Relaxed structures from a DFT study of interstitial B at the Si core of the Frank partial of vacancy type in SiC (P63mc)

They can include metastable forms and reference structures, such as a clean host or a free molecule. Learned potentials proposed many of the starting structures, and made any amorphous part.

The defect in the dipole's cell (BC360Si360, charge +3), relaxed in r2SCAN:
721
Lattice="15.9459 -19.0004 0.0069 16.0182 19.0004 0.1043 0 0 12.3107" pbc="T T T"
Si 21.264 -10.874 0.048
C 15.93 -9.078 0.038
Si 14.171 -8.375 0.031
Si 10.655 -5.582 0.024
C 21.251 -8.983 0.054
Si 19.467 -8.434 0.052
Si 24.796 -8.024 0.07
C 14.185 -6.496 0.054
C 19.471 -6.546 0.069
C 24.8 -6.143 0.071
Si 15.969 -5.936 0.068
Si 21.222 -5.867 0.075
C 16.012 -4.064 0.099
C 21.228 -4.002 0.085
C 10.701 -3.713 0.072
Si 17.77 -3.443 0.102
Si 12.539 -3.342 0.101
C 17.84 -1.567 0.134
Si 16.104 -0.936 0.147
Si 21.24 -0.943 0.126
C 21.197 0.896 0.124
Si 19.472 1.556 0.133
C 8.987 2.878 0.119
C 19.473 3.421 0.119
Si 21.229 3.985 0.107
Si 16.018 4.063 0.138
C 10.686 5.618 0.116
Si 7.118 5.76 0.07
C 21.27 5.838 0.091
C 16.003 5.934 0.116
Si 12.455 6.387 0.116
Si 17.762 6.575 0.107
C 7.127 7.667 0.069
C 12.465 8.265 0.099
C 17.765 8.464 0.091
Si 10.658 8.695 0.091
Si 15.989 9.082 0.093
C 10.661 10.581 0.075
C 12.678 -1.514 0.178
Si 10.976 -0.869 0.241
C 16.107 0.931 0.17
Si 14.374 1.556 0.194
C 14.282 3.414 0.153
Si 10.732 3.763 0.151
C 11.038 0.919 0.286
Si 24.27 1.323 0.338
Si 9.23 1.05 0.396
Si 6.337 0.247 1.231
C 7.995 -3.33 1.409
Si 4.463 -2.311 1.433
C 4.5 -0.356 1.366
C 16.8 -16.75 1.493
C 18.624 -14.195 1.532
C 13.235 -14.048 1.522
Si 15.038 -13.489 1.53
C 9.728 -11.115 1.532
Si 13.281 -10.833 1.548
C 7.942 -8.398 1.511
Si 11.508 -8.158 1.548
C 6.163 -5.682 1.486
Si 7.967 -5.239 1.469
C 2.637 -2.903 1.464
Si 24.188 -1.126 1.545
Si 0.827 0.327 1.46
C 25.35 0.392 1.532
C 6.352 2.292 1.484
Si 2.676 2.886 1.485
Si 20.409 -13.509 1.555
C 15.039 -11.575 1.554
C 20.403 -11.58 1.579
Si 18.607 -10.993 1.569
C 18.595 -9.094 1.586
C 13.259 -8.942 1.564
C 23.923 -8.731 1.608
Si 16.824 -8.46 1.582
Si 22.114 -8.298 1.601
C 16.835 -6.57 1.604
C 22.112 -6.428 1.611
C 11.512 -6.274 1.564
Si 18.599 -5.941 1.611
Si 13.33 -5.84 1.595
Si 23.857 -5.703 1.61
C 18.63 -4.066 1.634
C 13.385 -3.988 1.636
C 23.83 -3.876 1.605
Si 15.167 -3.423 1.643
Si 20.375 -3.413 1.637
Si 9.809 -3.023 1.615
Si 25.487 -2.971 1.599
C 29.132 -2.934 1.605
C 30.951 -0.307 1.593
Si 27.29 0.511 1.568
Si 22.138 1.528 1.601
C 27.383 2.499 1.607
Si 29.214 3.024 1.609
Si 8.034 3.323 1.633
C 22.073 3.368 1.645
Si 23.856 3.812 1.617
C 8.029 5.229 1.621
C 23.928 5.64 1.628
C 18.636 5.93 1.646
Si 25.75 5.992 1.621
Si 9.776 6.112 1.647
Si 20.409 6.503 1.636
C 9.796 7.996 1.632
Si 7.981 8.388 1.611
C 15.119 8.429 1.635
C 20.416 8.383 1.624
Si 23.991 8.714 1.623
Si 13.326 8.951 1.634
Si 18.653 9.076 1.627
C 13.317 10.853 1.618
C 18.642 10.974 1.614
Si 11.51 11.312 1.612
Si 22.2 11.407 1.611
Si 16.86 11.633 1.614
C 11.496 13.239 1.603
C 16.846 13.555 1.601
Si 13.23 14.089 1.604
Si 18.643 14.17 1.591
Si 15.002 16.752 1.589
C 15.257 -1.557 1.684
C 20.45 -1.547 1.678
Si 13.535 -0.916 1.715
Si 18.694 -0.94 1.675
C 13.556 0.927 1.743
C 18.697 0.928 1.697
Si 16.947 1.566 1.703
C 11.672 3.328 1.701
C 16.887 3.44 1.676
Si 13.403 4 1.688
Si 18.629 4.059 1.664
C 13.366 5.85 1.658
Si 15.119 6.544 1.652
C 9.928 -1.182 1.811
Si 11.823 1.516 1.8
C 8.759 -0.103 2.065
C 7.303 -0.574 2.584
Si 7.179 -2.528 2.904
Si 3.575 0.311 2.94
C 14.059 -16.695 3.039
Si 15.892 -16.094 3.038
C 8.828 -5.961 3.026
Si 5.313 -4.956 3.019
C 5.348 -3.007 2.98
C 1.742 -0.324 2.986
C 3.595 2.241 3.015
Si 5.405 2.92 3.034
C 15.919 -14.173 3.064
Si 17.718 -13.551 3.074
Si 12.384 -13.313 3.066
C 17.717 -11.635 3.101
C 12.375 -11.402 3.084
Si 15.941 -10.971 3.097
Si 21.264 -10.877 3.127
Si 10.633 -10.579 3.074
C 15.931 -9.077 3.115
C 21.25 -8.988 3.135
C 10.595 -8.69 3.081
Si 14.173 -8.374 3.108
Si 19.469 -8.433 3.13
Si 24.796 -8.027 3.15
Si 8.843 -7.86 3.05
C 14.187 -6.495 3.131
C 19.475 -6.543 3.148
C 24.795 -6.15 3.149
Si 15.972 -5.935 3.145
Si 10.655 -5.582 3.102
Si 26.518 -5.254 3.149
C 10.7 -3.713 3.15
C 26.486 -3.309 3.142
Si 28.179 -2.335 3.138
C 23.163 -1.408 3.131
C 28.116 -0.276 3.119
Si 30.01 0.355 3.125
Si 24.761 1.223 3.084
C 24.66 3.036 3.148
C 5.386 4.879 3.086
Si 7.118 5.76 3.147
C 7.128 7.666 3.147
Si 19.538 11.583 3.15
C 14.152 13.498 3.145
C 19.53 13.503 3.133
Si 15.937 14.185 3.139
C 15.918 16.115 3.127
Si 17.742 16.749 3.108
Si 21.228 -5.865 3.153
C 16.017 -4.063 3.175
C 21.246 -3.994 3.166
Si 17.777 -3.442 3.177
Si 12.538 -3.343 3.179
Si 22.984 -3.32 3.152
C 17.85 -1.566 3.207
Si 16.111 -0.937 3.221
Si 21.363 -0.913 3.19
C 16.116 0.929 3.239
C 21.379 0.928 3.229
Si 19.573 1.56 3.223
C 8.987 2.878 3.197
Si 26.576 3.307 3.155
C 14.285 3.414 3.229
C 19.489 3.422 3.203
Si 10.732 3.764 3.228
Si 21.238 3.99 3.198
Si 16.023 4.063 3.213
C 26.586 5.218 3.162
C 10.686 5.618 3.193
C 21.273 5.845 3.178
C 16.004 5.934 3.192
Si 23.068 6.331 3.165
Si 12.455 6.388 3.193
Si 17.764 6.574 3.183
C 23.074 8.198 3.162
C 12.465 8.265 3.176
C 17.766 8.464 3.168
Si 10.658 8.696 3.169
Si 21.318 8.953 3.162
Si 15.989 9.082 3.17
C 10.661 10.581 3.152
C 21.302 10.841 3.151
C 15.974 10.984 3.156
Si 14.176 11.557 3.155
C 12.675 -1.514 3.255
Si 10.974 -0.869 3.319
Si 14.38 1.555 3.267
C 11.036 0.919 3.363
Si 9.229 1.051 3.473
Si 6.337 0.247 4.308
C 4.502 -0.356 4.443
Si 7.967 -5.239 4.547
C 7.995 -3.33 4.487
C 2.638 -2.904 4.541
Si 4.463 -2.311 4.51
Si 0.812 0.325 4.534
C 16.795 -16.752 4.57
C 18.622 -14.197 4.609
C 13.236 -14.046 4.6
Si 15.038 -13.488 4.607
Si 20.408 -13.51 4.633
C 15.04 -11.574 4.63
C 9.728 -11.113 4.61
Si 18.607 -10.993 4.647
Si 13.283 -10.832 4.626
C 13.26 -8.941 4.64
C 7.942 -8.395 4.59
Si 11.509 -8.157 4.626
C 11.512 -6.274 4.641
C 6.163 -5.682 4.564
C 25.36 0.413 4.612
C 6.352 2.292 4.561
Si 2.673 2.884 4.563
C 20.402 -11.582 4.658
C 18.595 -9.094 4.663
C 23.923 -8.732 4.688
Si 16.825 -8.459 4.66
Si 22.115 -8.299 4.679
C 16.837 -6.568 4.681
C 22.113 -6.429 4.69
Si 18.601 -5.938 4.689
Si 13.331 -5.84 4.672
Si 23.858 -5.704 4.691
C 18.637 -4.061 4.709
C 13.385 -3.988 4.712
C 23.835 -3.878 4.695
Si 15.167 -3.423 4.718
Si 20.385 -3.402 4.707
Si 9.809 -3.023 4.692
Si 25.494 -2.976 4.693
C 29.116 -2.931 4.68
C 20.488 -1.534 4.724
Si 24.226 -1.118 4.683
Si 18.719 -0.939 4.736
C 30.917 -0.308 4.662
Si 27.274 0.511 4.662
C 27.383 2.507 4.688
Si 29.21 3.026 4.688
Si 8.034 3.323 4.71
C 22.081 3.355 4.746
Si 23.862 3.794 4.709
Si 18.628 4.059 4.741
C 8.029 5.229 4.699
C 23.93 5.632 4.692
C 13.366 5.849 4.735
C 18.635 5.931 4.723
Si 25.749 5.994 4.708
Si 9.776 6.112 4.724
Si 15.12 6.544 4.728
Si 20.407 6.511 4.714
C 9.796 7.996 4.709
Si 7.981 8.387 4.689
C 15.12 8.429 4.712
C 20.414 8.388 4.702
Si 23.992 8.718 4.701
Si 13.326 8.951 4.711
Si 18.652 9.078 4.704
C 13.316 10.852 4.696
C 18.641 10.975 4.691
Si 11.509 11.312 4.691
Si 22.199 11.408 4.689
Si 16.859 11.633 4.691
C 11.492 13.236 4.685
C 16.846 13.555 4.678
Si 13.223 14.09 4.682
Si 18.643 14.169 4.669
Si 14.988 16.752 4.664
C 15.256 -1.557 4.755
Si 13.534 -0.916 4.789
C 13.555 0.927 4.814
C 18.711 0.928 4.752
Si 16.957 1.565 4.764
C 11.672 3.328 4.777
C 16.887 3.44 4.751
Si 13.404 4 4.763
C 9.927 -1.182 4.888
Si 11.823 1.516 4.875
Si 22.184 1.514 4.876
C 8.758 -0.103 5.142
C 7.303 -0.574 5.662
Si 7.179 -2.529 5.982
Si 3.575 0.311 6.014
Si 24.471 1.263 6.026
C 14.054 -16.695 6.118
Si 15.889 -16.095 6.116
C 15.917 -14.173 6.142
Si 12.385 -13.304 6.143
Si 8.844 -7.86 6.129
C 8.829 -5.961 6.105
Si 5.313 -4.956 6.096
C 5.348 -3.007 6.057
C 1.74 -0.325 6.056
C 3.595 2.241 6.091
Si 5.405 2.919 6.111
Si 17.717 -13.552 6.152
C 17.717 -11.635 6.179
C 12.38 -11.395 6.162
Si 15.941 -10.971 6.174
Si 21.263 -10.877 6.205
Si 10.635 -10.579 6.153
C 15.931 -9.077 6.192
C 21.25 -8.988 6.213
C 10.595 -8.689 6.159
Si 14.172 -8.374 6.186
Si 19.468 -8.433 6.208
Si 24.795 -8.027 6.23
C 14.186 -6.495 6.208
C 19.474 -6.544 6.226
C 24.794 -6.149 6.233
Si 15.971 -5.935 6.222
Si 21.227 -5.865 6.23
Si 10.655 -5.582 6.18
Si 26.517 -5.253 6.235
C 21.241 -3.994 6.244
C 10.701 -3.713 6.227
Si 17.776 -3.442 6.249
Si 22.976 -3.313 6.237
C 26.482 -3.309 6.241
Si 28.17 -2.333 6.22
C 28.09 -0.275 6.21
Si 29.997 0.356 6.205
C 24.697 3.082 6.221
Si 26.551 3.317 6.231
C 5.386 4.878 6.164
C 26.601 5.233 6.239
Si 7.118 5.759 6.225
Si 23.067 6.327 6.237
C 7.127 7.666 6.226
C 23.074 8.196 6.238
C 17.765 8.465 6.246
Si 10.658 8.696 6.246
Si 21.318 8.952 6.24
Si 15.989 9.082 6.247
C 10.66 10.581 6.232
C 21.302 10.84 6.23
C 15.974 10.984 6.233
Si 14.176 11.556 6.231
Si 19.538 11.583 6.227
C 14.152 13.498 6.22
C 19.53 13.503 6.21
Si 15.937 14.185 6.214
C 15.917 16.115 6.199
Si 17.742 16.748 6.182
C 16.016 -4.063 6.251
Si 12.539 -3.343 6.255
C 17.849 -1.566 6.265
C 12.675 -1.514 6.331
C 23.142 -1.406 6.251
Si 16.11 -0.936 6.288
Si 21.332 -0.918 6.276
C 16.112 0.93 6.303
Si 14.377 1.555 6.337
Si 19.507 1.556 6.312
C 8.987 2.878 6.274
C 14.283 3.414 6.304
C 19.474 3.423 6.283
Si 10.732 3.763 6.304
Si 21.224 4.001 6.272
Si 16.02 4.063 6.288
C 10.686 5.618 6.27
C 16.004 5.934 6.268
C 21.268 5.852 6.254
Si 12.455 6.387 6.27
Si 17.763 6.575 6.26
C 12.465 8.265 6.253
Si 10.975 -0.869 6.395
C 11.036 0.919 6.439
C 21.242 0.912 6.352
Si 9.23 1.051 6.55
Si 6.337 0.247 7.385
C 4.5 -0.356 7.52
C 16.798 -16.751 7.646
C 6.163 -5.682 7.642
Si 7.967 -5.238 7.625
C 7.996 -3.33 7.565
C 2.637 -2.903 7.617
Si 4.463 -2.311 7.587
Si 0.821 0.326 7.604
C 6.352 2.291 7.639
Si 2.674 2.885 7.639
C 18.623 -14.196 7.687
C 13.234 -14.047 7.678
Si 15.035 -13.49 7.685
Si 20.409 -13.509 7.711
C 15.039 -11.575 7.708
C 20.402 -11.58 7.737
C 9.728 -11.114 7.689
Si 18.606 -10.993 7.724
Si 13.283 -10.831 7.705
C 18.594 -9.094 7.741
C 13.26 -8.94 7.719
Si 16.823 -8.46 7.737
C 7.942 -8.398 7.668
Si 11.509 -8.158 7.704
C 11.512 -6.274 7.719
Si 13.33 -5.84 7.749
C 30.94 -0.307 7.726
C 25.234 0.449 7.663
Si 27.207 0.534 7.735
Si 18.643 14.17 7.746
Si 14.998 16.752 7.736
C 23.923 -8.731 7.767
Si 22.114 -8.297 7.757
C 16.833 -6.571 7.759
C 22.111 -6.427 7.769
Si 18.596 -5.943 7.767
Si 23.855 -5.697 7.771
C 18.625 -4.069 7.787
C 13.385 -3.988 7.789
C 23.824 -3.87 7.784
Si 15.167 -3.423 7.794
Si 20.369 -3.419 7.783
Si 9.81 -3.023 7.77
Si 25.479 -2.959 7.786
C 29.129 -2.933 7.752
C 15.257 -1.556 7.828
C 20.434 -1.558 7.784
Si 24.176 -1.105 7.82
Si 18.68 -0.941 7.807
C 18.648 0.925 7.832
Si 16.919 1.566 7.843
C 27.37 2.506 7.761
Si 29.201 3.023 7.763
Si 8.035 3.323 7.788
C 16.877 3.442 7.83
C 22.066 3.372 7.81
Si 23.86 3.803 7.761
Si 13.402 4 7.84
Si 18.619 4.063 7.817
C 8.029 5.229 7.776
C 23.927 5.638 7.77
C 13.366 5.849 7.812
C 18.632 5.934 7.802
Si 25.752 5.991 7.782
Si 9.776 6.112 7.802
Si 15.119 6.544 7.805
Si 20.406 6.508 7.794
C 9.796 7.995 7.787
Si 7.981 8.388 7.767
C 15.12 8.429 7.789
C 20.415 8.386 7.782
Si 23.992 8.713 7.779
Si 13.327 8.951 7.789
Si 18.652 9.077 7.782
C 13.317 10.852 7.773
C 18.642 10.974 7.769
Si 11.51 11.311 7.77
Si 22.2 11.407 7.767
Si 16.859 11.633 7.769
C 11.497 13.236 7.765
C 16.846 13.555 7.754
Si 13.229 14.089 7.757
Si 13.535 -0.915 7.864
C 13.555 0.928 7.889
Si 22.072 1.53 7.913
C 11.671 3.328 7.854
C 9.929 -1.181 7.966
Si 11.823 1.516 7.951
C 8.76 -0.102 8.22
C 7.304 -0.574 8.739
Si 24.241 1.317 8.981
C 5.348 -3.006 9.135
Si 7.179 -2.528 9.059
C 1.741 -0.323 9.134
Si 3.576 0.312 9.092
C 14.061 -16.692 9.192
Si 15.894 -16.091 9.192
C 15.92 -14.171 9.219
Si 17.719 -13.55 9.229
Si 12.378 -13.311 9.22
C 12.377 -11.4 9.239
Si 10.633 -10.582 9.231
C 10.595 -8.691 9.238
Si 8.844 -7.861 9.206
C 8.829 -5.961 9.182
Si 5.313 -4.956 9.174
C 28.169 -0.264 9.249
C 3.596 2.242 9.169
Si 5.406 2.919 9.189
C 5.387 4.879 9.241
C 17.717 -11.635 9.257
Si 15.941 -10.972 9.252
Si 21.264 -10.874 9.284
C 15.93 -9.078 9.27
C 21.251 -8.983 9.293
Si 14.172 -8.374 9.264
Si 19.467 -8.434 9.286
Si 24.796 -8.024 9.308
C 14.184 -6.495 9.286
C 19.47 -6.547 9.305
C 24.8 -6.143 9.309
Si 15.968 -5.936 9.3
Si 21.222 -5.867 9.309
Si 10.655 -5.582 9.258
Si 26.524 -5.255 9.312
C 16.01 -4.064 9.329
C 21.226 -4.003 9.327
C 10.702 -3.712 9.305
Si 17.768 -3.444 9.329
Si 12.54 -3.342 9.333
Si 22.95 -3.311 9.322
C 26.497 -3.297 9.314
Si 28.204 -2.334 9.289
C 17.835 -1.569 9.348
Si 21.227 -0.943 9.331
Si 30.038 0.358 9.259
C 24.681 3.064 9.293
Si 26.535 3.293 9.296
Si 21.224 3.989 9.345
C 26.595 5.215 9.319
C 10.687 5.618 9.348
Si 7.118 5.76 9.303
C 21.268 5.842 9.339
C 16.002 5.935 9.347
Si 23.068 6.317 9.318
Si 12.455 6.387 9.348
Si 17.76 6.576 9.338
C 7.127 7.667 9.303
C 23.074 8.189 9.318
C 12.465 8.265 9.331
C 17.765 8.465 9.324
Si 10.658 8.695 9.324
Si 21.318 8.951 9.318
Si 15.988 9.082 9.325
C 10.66 10.581 9.309
C 21.303 10.84 9.307
C 15.975 10.984 9.311
Si 14.177 11.556 9.309
Si 19.538 11.582 9.305
C 14.154 13.498 9.297
C 19.53 13.503 9.288
Si 15.939 14.186 9.292
C 15.92 16.117 9.276
Si 17.744 16.749 9.26
C 12.679 -1.513 9.409
C 23.027 -1.437 9.394
Si 16.1 -0.935 9.369
C 16.094 0.931 9.389
C 21.157 0.894 9.384
Si 14.367 1.556 9.419
Si 19.445 1.557 9.377
C 8.988 2.878 9.352
C 14.278 3.415 9.383
C 19.467 3.423 9.36
Si 10.733 3.763 9.383
Si 16.014 4.064 9.367
Si 10.977 -0.869 9.473
C 11.039 0.919 9.517
Si 9.232 1.05 9.628
Si 6.338 0.248 10.463
C 7.996 -3.33 10.643
C 4.501 -0.355 10.598
C 16.8 -16.749 10.724
C 7.942 -8.399 10.745
C 6.163 -5.682 10.72
Si 7.967 -5.238 10.702
C 2.638 -2.902 10.696
Si 4.463 -2.31 10.665
Si 25.431 -0.444 10.671
Si 0.824 0.328 10.685
C 6.353 2.292 10.716
Si 2.676 2.886 10.717
C 18.624 -14.195 10.764
C 13.235 -14.047 10.756
Si 15.038 -13.488 10.762
Si 20.409 -13.509 10.788
C 15.039 -11.575 10.786
C 20.402 -11.58 10.813
C 9.724 -11.122 10.766
Si 18.606 -10.993 10.802
Si 13.282 -10.833 10.781
C 18.593 -9.095 10.819
C 13.26 -8.941 10.796
C 23.925 -8.73 10.843
Si 16.822 -8.461 10.815
Si 22.121 -8.287 10.834
Si 11.509 -8.158 10.781
C 16.83 -6.572 10.837
C 22.127 -6.406 10.846
C 11.512 -6.274 10.797
Si 18.592 -5.944 10.845
Si 13.33 -5.84 10.827
Si 23.881 -5.665 10.845
C 23.873 -3.804 10.849
Si 9.81 -3.023 10.848
Si 25.514 -2.894 10.842
C 29.136 -2.931 10.832
C 30.941 -0.304 10.811
Si 27.464 0.546 10.83
C 27.373 2.502 10.843
Si 29.218 3.03 10.841
Si 23.871 3.764 10.847
Si 7.981 8.388 10.844
C 18.641 10.974 10.847
Si 11.512 11.309 10.846
Si 22.2 11.407 10.844
Si 16.86 11.633 10.847
C 11.501 13.232 10.839
C 16.847 13.556 10.833
Si 13.233 14.088 10.835
Si 18.644 14.17 10.824
Si 15.004 16.755 10.816
C 18.615 -4.071 10.866
C 13.385 -3.988 10.868
Si 15.166 -3.423 10.875
Si 20.354 -3.42 10.865
C 15.259 -1.555 10.914
C 20.407 -1.557 10.886
Si 13.536 -0.915 10.947
Si 18.661 -0.941 10.896
B 23.363 -0.916 10.865
C 23.832 0.622 10.863
C 18.633 0.925 10.917
Si 21.997 1.464 10.891
Si 16.91 1.567 10.928
Si 8.035 3.323 10.866
C 11.671 3.328 10.934
C 22.088 3.299 10.879
C 16.873 3.442 10.908
Si 13.402 4 10.921
Si 18.615 4.064 10.895
C 8.029 5.229 10.854
C 23.923 5.61 10.854
C 13.366 5.85 10.891
C 18.63 5.934 10.879
Si 25.747 5.98 10.857
Si 9.776 6.112 10.88
Si 15.119 6.544 10.885
Si 20.403 6.51 10.87
C 9.796 7.996 10.865
C 15.12 8.429 10.868
C 20.414 8.387 10.859
Si 23.991 8.712 10.856
Si 13.327 8.95 10.867
Si 18.651 9.078 10.86
C 13.319 10.851 10.851
C 9.93 -1.181 11.044
C 13.556 0.928 10.975
Si 11.823 1.516 11.033
C 8.761 -0.102 11.297
C 7.304 -0.574 11.817
Si 7.179 -2.528 12.137
C 5.348 -3.006 12.213
C 1.742 -0.323 12.215
Si 3.576 0.312 12.17
C 3.597 2.242 12.247
C 14.067 -16.692 12.272
Si 15.899 -16.09 12.271
C 15.921 -14.171 12.297
Si 17.719 -13.55 12.307
Si 12.381 -13.31 12.298
C 17.717 -11.634 12.335
C 12.378 -11.4 12.316
Si 15.94 -10.972 12.33
Si 10.633 -10.582 12.305
C 10.595 -8.692 12.313
Si 8.844 -7.861 12.283
C 8.829 -5.961 12.259
Si 5.313 -4.956 12.252
C 23.035 -1.443 12.325
Si 5.406 2.92 12.267
C 5.387 4.879 12.319
Si 17.745 16.75 12.339
Si 26.524 -5.253 12.378
Si 22.954 -3.319 12.38
C 26.498 -3.287 12.371
Si 28.212 -2.336 12.376
C 28.206 -0.271 12.382
Si 30.058 0.357 12.373
C 24.686 3.077 12.399
Si 26.543 3.298 12.391
C 26.597 5.217 12.395
Si 23.068 6.318 12.392
C 23.074 8.189 12.394
Si 21.318 8.95 12.395
C 21.303 10.839 12.385
C 15.975 10.984 12.389
Si 14.178 11.556 12.387
Si 19.538 11.582 12.383
C 14.155 13.498 12.376
C 19.53 13.503 12.366
Si 15.939 14.186 12.37
C 15.921 16.117 12.357
